First-principles data

4H-silicon carbide (P63mc), Ag_i, 4H polytype, charge 0, spin 1/2, about Cs symmetry, nucleus: Si with 4 C at 1.87 to 1.90 Å and 1 Si at 2.55 Å, 2.55 Å from the atom with the most spin, mean of 2 alike / HSE06 (remark: this charge is never the stable one; the isotropic part lacks core polarization) / smallest-magnitude principal value of the ²⁹Si hyperfine tensor: -29.6 MHz / intermediate-magnitude principal value of the ²⁹Si hyperfine tensor: -29.8 MHz / largest-magnitude principal component of A(²⁹Si): -31.0 MHz